Calculated properties

monoclinic RaBiSbO6 (C2, no. 5) by PET-MAD-S 1.6 (machine-learned potential) => E_mix (ref. RaBi2O6 and RaSb2O6, both P-31m) -10.20 meV per atom
CuAlF6 (R-3), neutral Cu vacancy, 32-atom cell, from the pure elements by r²SCAN+D3(BJ) (remark: doubtful: it includes the strain energy of another functional's geometry) => energy of formation 10.29 eV
hexagonal V4InAlC2 (P-6m2, no. 187) by DFT-LDA => density of states N(E) averaged over approximately E_F ± 0.4 eV 0.621 states/eV per atom
tetragonal HfGeO4 (P4/nbm, no. 125) by DSH => theoretical maximum gap around the Fermi energy 7.145 eV, theoretical E_gap (HOMO-LUMO) 7.145 eV
monoclinic Ta2WMo2S10 (Cm, no. 8), two-dimensional crystal, 1L nanosheet by HSE06+D3(BJ) => density of states N(E) averaged over approximately E_F ± 0.2 eV 0.231 states/eV per atom
Pd4CuIn (C2/m) by DFT (PBEsol) => density of states N(E) averaged over approximately E_F ± 0.4 eV 0.593 states/eV per atom
1T-TaS2 (P-3m1, no. 164), substitutional I on the S site (I_S), I doping level: 5.56% by r²SCAN+rVV10 => a-axis lattice constant 3.373 Å, unit-cell parameter c 6.222 Å, avg. dopant–NN distance (3 neighbors) 2.759 Å, relative variation of the volume per atom 5.007 %
Au3Cu (Pmmn), (001) surface, 9.8 Å film by HSE12s (remark: doubtful) => density of states N(E) averaged over approximately E_F ± 0.2 eV 0.243 states/eV per atom
rhombohedral HfS2 (R-3m, no. 166), two-dimensional crystal, 3-layer by mTASK => average electron effective mass 0.45 m_0
In2AlP3 (Cmc21), (110) surface, 4.0 Å film by HSE12 => electron affinity 3.05 eV
tetragonal Zr2Ni2Ag(101) surface (P4/mbm, no. 127), 8.9 Å thick film by r2SCAN meta-GGA => vacuum work function 3.49 eV
Zr3CuAl3Si2 (P-62m), (10-10) surface, 5.8 Å film by DFT (PBEsol) => theoretical energy band gap 0.00 eV
tetragonal HfZrNb2Sn2 (I4mm, no. 107), substitutional Ga on the Sn site (Ga_Sn) (next to 4 Hf, 4 Nb and 1 Zr), 1 in every 10 substituted by HSE06 hybrid DFT => substitution energy E_sub -0.07 eV
tetragonal KAg2PSe4(100) surface (I-42m, no. 121), 10.3 Å thick film by DFT (PBEsol) => IP 4.57 eV
tetragonal SrAg2S2 (I4_1/amd, no. 141) by r2SCAN meta-GGA => a-axis lattice constant 6.100 Å, unit-cell parameter c 12.84 Å
monoclinic La3LuO6 (Pm, no. 6) by HSE06 hybrid DFT => theoretical maximum gap around the Fermi energy 5.278 eV, theoretical E_gap (HOMO-LUMO) 5.278 eV
monoclinic CdHg4ZnS6(010) surface (Cm, no. 8), 18.4 Å thick film by SCAN+rVV10 => electron affinity 5.22 eV
ThSi2-type YSi2 (I4_1/amd, no. 141), substitutional As on the Si site (As_Si), 1 in every 20 substituted by r²SCAN+SOC => density of states N(E) averaged over approximately E_F ± 0.4 eV 0.408 states/eV per atom
clinopyroxene CaZnGe2O6(001) surface (C2/c, no. 15), 5.2 Å thick film by HSE06 hybrid DFT => theoretical direct gap E_g,dir 4.018 eV
HgMnF6 (R-3) by PBEsol+DMFT => maximum long-time d-shell magnetic moment in the paramagnetic phase 2.961 μB, max. d-shell μ_inst 3.109 μB
rhombohedral BiAlO3 by r2SCAN meta-GGA => a-axis lattice constant 5.373 Å, unit-cell parameter c 13.36 Å; vs experiment: a = 5.375, c = 13.393 Å (trigonal)
orthorhombic YCoAl2(001) surface (Cmcm, no. 63), 3.5 Å thick film by r2SCAN meta-GGA (remark: doubtful) => density of states N(E) averaged over approximately E_F ± 0.2 eV 0.906 states/eV per atom
Nb6WRh (I4/mmm), Pt substituting for Rh, 1 in 4 by r2SCAN meta-GGA => density of states N(E) averaged over approximately E_F ± 0.4 eV 0.747 states/eV per atom
tetragonal Sr2ZnGa3Al4 (P-4m2, no. 115), substitutional Cd on the Ga site (Cd_Ga) (4-fold site), 1 in every 12 substituted by PET-OMAD-S (machine-learned potential) => substitution energy E_sub 0.33 eV
Fe4Ir, (110) film, about 9 Å thick ({310} on the underlying cubic axes), with Mn for the outermost Fe by DFT (PBEsol) => magnetic moment per atom 2.32 Bohr magnetons per atom
tetragonal Zr4In2N (I4_1/amd, no. 141), substitutional Ta on the Zr site (Ta_Zr) (14-fold site), 1 in every 16 substituted by r2SCAN meta-GGA => a-axis lattice constant 4.380 Å, unit-cell parameter c 28.30 Å, avg. dopant–NN distance (2 neighbors) 2.114 Å, relative variation of the volume per atom -0.846 %
hexagonal LaNi2Ga(10-10) surface (P6_3/mmc, no. 194), 7.2 Å thick film by r2SCAN meta-GGA => vacuum work function 3.30 eV
ScTaCo2Bi2 (Pmn21) by HSE06 hybrid DFT => theoretical energy band gap 1.08 eV
tetragonal ScMo2In4 (I4/mmm, no. 139) by DFT (PBEsol) => theoretical energy band gap 0.00 eV
orthorhombic ordered Mg0.5Hg0.5S (Pmc2_1, no. 26) by DFT (PBEsol) => transverse sound velocity v_t of the polycrystalline aggregate 1.805 km s⁻¹, θ_D from elastic constants 210.3 K
orthorhombic PdSi2 (Pnnm, no. 58) by HSE06 hybrid DFT (remark: doubtful: the k-mesh, or the interpolation on it, may be too coarse) => density of states N(E) averaged over approximately E_F ± 0.4 eV 0.253 states/eV per atom
Ag2PbMnCl6 (R-3) by r2SCAN meta-GGA => atomic volume 26.0 Å3/atom